Calculated properties

Compound; Symmetry; Case; Functional; Remark; Result
InK3Br4; I4/mmm, tetragonal; +3.6% biaxial strain in (001), no Poisson relaxation; PET-OMat-S (machine-learned potential); -; "energy relative to the unstrained cell 9.406 meV/atom; mean in-plane stress, positive in tension 1.014 GPa"
Mn3Pt2; P4/mmm; +2% uniaxial strain along [100]; PET-OMat-S (machine-learned potential); not the ground state; "energy relative to the unstrained cell 1.926 meV/atom; uniaxial stress, positive in tension 2.027 GPa"
antifluorite Li2O; -; applied [001]–[110] shear of +6.75%; PET-OMat-S+D3(BJ) (machine-learned potential); -; "energy relative to the unstrained cell 7.719 meV/atom; shear stress 4.752 GPa"
AgHg2InSe4; I-42m; -1% biaxial strain in the (001) plane; SCAN+rVV10; -; "energy relative to the unstrained cell 0.731 meV/atom; mean in-plane stress, positive in tension -0.385 GPa"
Zn3PI3; Pm, monoclinic; uniaxially strained by -3.6% along [100]; DFT-PBEsol; -; "energy relative to the unstrained cell 7.490 meV/atom; uniaxial stress, positive in tension -2.333 GPa"
SnW2S3Se3; Cm, monoclinic; -1.6% (001) biaxial strain; PET-OMat-S+D3(BJ) (machine-learned potential); -; "energy relative to the unstrained cell 5.286 meV/atom; mean in-plane stress, positive in tension -2.646 GPa"
MgCO3; P321; +2% uniaxial strain along [0001]; DFT-PBEsol; -; "energy relative to the unstrained cell 1.422 meV/atom; uniaxial stress, positive in tension 2.751 GPa"
ReK2RbO4; I-4, tetragonal; -0.8% (001) biaxial strain; DFT-PBEsol; -; "energy relative to the unstrained cell 0.532 meV/atom; mean in-plane stress, positive in tension -0.557 GPa"
SrPb3S4; R-3m; +1% uniaxial strain along [1-100]; DFT (LDA); -; "energy relative to the unstrained cell 0.482 meV/atom; uniaxial stress, positive in tension 0.660 GPa"
SrSc2O4; Ama2; -0.5% biaxial strain in the (010) plane; DFT-PBEsol; -; "energy relative to the unstrained cell 0.249 meV/atom; mean in-plane stress, positive in tension -0.474 GPa"
CdI2-type HfSe2; -; uniaxially strained by -0.8% along [1-100]; rev-vdW-DF2; -; "energy relative to the unstrained cell 0.597 meV/atom; uniaxial stress, positive in tension -0.962 GPa"
GaN; R3m, rhombohedral; -1.6% (0001) biaxial strain; DFT-PBEsol; -; "energy relative to the unstrained cell 8.166 meV/atom; mean in-plane stress, positive in tension -7.367 GPa"